Computed values

ScPtP(30-32) slab in P-62m by r2SCAN -> work function 4.16 eV